Simulation summary

At the r²SCAN on HSE06 geometries level, Au on In's site in bixbyite In2O3 [Ia-3] (charge +1, spin 1/2, on the In site with 6 O at a mean 2.18 Å, about Ci symmetry, nucleus: In with 6 O at 2.13 to 2.23 Å, 3.87 Å from the atom with the most spin, mean of 2 alike) (remark: this charge is never the stable one; the sign means little, as η is near 1) shows a NQCC of ¹¹⁵In of -103 MHz.